Calculated properties

HfSSe [P3m1], 2D sheet, 2-layer slab; HSE06@PBE; calculated bandgap energy: 1.44 eV
Al3As3GaSb [R3m]; HSE06@PBE; calculated bandgap energy: 1.25 eV